With PBEsol ΔSCF on r²SCAN+rVV10 geometries, we obtain for a surface Al atom (bonded to 3 O, and to I of the adsorbate; 0.4 Å above the adsorbate-free surface's top heavy atom; one of 3 alike) beside reacted TiI4 (split into I3Ti (on Al and O) and I (on Al)) on clean α-Al₂O₃(0001) surface (at a coverage of 0.73/nm²) (remark: its lab check passed, but had no case like this; other products may be lower) an Al 2p3/2 CLS relative to the substrate component of 0.33 eV.
With r²SCAN ΔSCF on r²SCAN+rVV10 geometries, we obtain for a surface Al atom (bonded to 6 Ru and 4 Al, and to Al of the adsorbate; 0.1 Å below the adsorbate-free surface's top heavy atom) beside intact adsorbed Al(NMe2)3 on bare RuAl(110) (coverage 1.00 per nm²) (remark: its lab check passed, but had no case like this) an Al 2p3/2 CLS relative to the substrate component of 0.15 eV, an initial-state component of the Al 2p3/2 binding energy shift with respect to the substrate line of 0.31 eV and a final-state relaxation term in BE(Al 2p3/2) − BE(substrate Al 2p3/2) of -0.16 eV.
Calculations on a surface Al atom (bonded to 6 Ni and 3 Al, and to F and C of the adsorbate; 0.1 Å above the adsorbate-free surface's top heavy atom) beside reacted hexafluorobutadiene (split into 2 × F (on Al) and C4F4 (on Al and Ni)) on bare NiAl (110) substrate (at a coverage of 1.08/nm²) with RPBE ΔSCF on r²SCAN+rVV10 geometries (remark: its lab check passed, but had no case like this; other products may be lower) yield an Al 2p3/2 CLS relative to the substrate component of 0.91 eV.
Calculations on a surface Al atom (bonded to 3 N, and to N of the adsorbate; 0.1 Å below the adsorbate-free surface's top heavy atom) beside reacted SiMe3(NMe2) (split into C4H12NSi (on Al and N) and CH3 (on Al)) on bare AlN (101̄0) substrate (at a coverage of 1.08/nm²) with HSE06 ΔSCF on r²SCAN+rVV10 geometries (remark: its lab check passed, but had no case like this; other products may be lower) yield an Al 2p3/2 CLS relative to the substrate component of 0.12 eV.
With HSE06 ΔSCF on r²SCAN+rVV10 geometries, we obtain for an Al atom (in CH3Al; bonded to C, and to 2 O of the surface) of the adsorbed product of the step AlMe2* → AlMe* + Me* (earlier: AlMe3 monomer dissociates at its bond to Me) on bare amorphous InGaZnO4 (coverage 0.86 per nm²) (remark: not checked against measurements; one small patch, and a learned potential made the glass; the product may have lower forms) an Al 2p3/2 CLS (ref. Al bonded to 3 C in TMAl gas) of 0.24 eV.
With HSE06 ΔSCF on r²SCAN+rVV10 geometries, we obtain for an Al atom (in CH3AlCl; bonded to C and Cl, and to 2 O of the surface) of reacted AlMe2Cl (split into CH3AlCl (on O) and CH3 (on Si)) on F/a-SiO₂ at 4.1 F atoms nm⁻² (at a coverage of 0.69/nm²) (remark: not checked against measurements; one small patch, and a learned potential made the glass; the surface is metastable, as it has a lower form; other products may be lower) a ΔBE(Al 2p3/2) vs. Al bonded to 2 C and Cl in AlMe2Cl(g) of -0.03 eV.
With r²SCAN ΔSCF on r²SCAN+rVV10 geometries, we obtain for an Al atom (bonded to 2 C and Cl) of gaseous chlorodiethylaluminium (AlEt2Cl) (molecule in isolation) (remark: its lab check passed, but lacked some of these elements) a ΔBE(Al 2p3/2) vs. gas-phase AlCl₃ (reference Al bonded to 3 Cl) of -2.54 eV, an Al 2p3/2 initial-state shift vs. Al bound to 3 Cl in AlCl₃(g) of -2.43 eV and a final-state contribution to the Al 2p3/2 core-level shift relative to Al bonded to 3 Cl in gas-phase AlCl₃ of -0.11 eV.